Formula & Space group & Case & Theory & Result \\
\hline
La3Pt2Si4 (001) & C2/m, monoclinic & slab thickness = 8.3 Å & DFT (r2SCAN) & average nearest-neighbor distance 2.636 angstrom; distance between the top and bottom atomic planes of the slab 6.191 angstrom; minimum interatomic distance 2.367 angstrom \\
Zn2GaMg & P-1, triclinic & - & DFT (r2SCAN) & volume per atom 16.5 Å3/atom \\